Crystal	System	Theory	Remark	Atoms-in-molecules charge on the reacting silicon atom in the transition structure [e]	Atoms-in-molecules charge on the reacting fluorine atom in the transition structure [e]
a-SiO2 slab carrying 1.4 free OH per nm² of surface	etch step (*O)SiF3 + HF(g) → *OH + SiF4(g) (HF breaking the last Si-O back bond, with a neighbouring group of the surface as the proton's relay; once the site has reacted with 2 HF), four-coordinate Si site, Si-F = 1.56/1.57/1.58 Å and Si-O = 1.59 Å in the initial state, 1.59 Å bond dissociates, 1.45 nm² periodic cell	r2SCAN+rVV10	one patch of a glass that a learned potential made; one site of one small amorphous model; the saddle covers only a later part of the step; the surface is metastable, as it has a lower form; charges from the smooth valence density	3.30	-0.83